Calculations on BaPoTeO6 in P312 with DFT (r2SCAN) yield an atomic volume of 17.2 A^3/atom.
Calculations on CuZn2 in C2/m with DFT (r2SCAN) yield an atomic volume of 12.9 A^3/atom.
With DFT (r2SCAN), we obtain for Sc2IrGa3 in Fmmm an atomic volume of 17.2 A^3/atom.
With DFT (r2SCAN), we obtain for RaB2C2 in I4/mcm an atomic volume of 14.0 A^3/atom.
With DFT (r2SCAN), we obtain for ScPdGa2 in Pnma an atomic volume of 16.7 A^3/atom.
Calculations on Fr2Pu3O8(TeO3)2 in P-1 with r2SCAN+U yield an atomic volume of 20.0 A^3/atom.
Calculations on MgAuGa3 in P2_1/m with DFT (r2SCAN) yield an atomic volume of 18.0 A^3/atom.
Calculations on C10H10Br2Cl6N2Sn in P2_1/c with r2SCAN+rVV10 yield an atomic volume of 15.1 A^3/atom.
Calculations on CsLiNpO3 in Cmcm with r2SCAN+U yield an atomic volume of 17.5 A^3/atom.
With DFT (r2SCAN), we obtain for Nb4Al2C in Fd-3m an atomic volume of 15.3 A^3/atom.
Calculations on Na2CeCuF8 in P-1 with DFT (r2SCAN) yield an atomic volume of 13.4 A^3/atom.
With DFT (r2SCAN), we obtain for Li2PbPuSe4 in P2/m an atomic volume of 24.6 A^3/atom.
With DFT (r2SCAN), we obtain for NaBaAsF6 in P312 an atomic volume of 17.3 A^3/atom.
Calculations on Ca2AgUS5 in Cmc2_1 with DFT (r2SCAN) yield an atomic volume of 23.9 A^3/atom.
With DFT (r2SCAN), we obtain for CuAuSn6 in C2/m an atomic volume of 26.5 A^3/atom.
Calculations on trifluoromethyl iodide in Cmce with r2SCAN+rVV10 yield an atomic volume of 19.6 A^3/atom.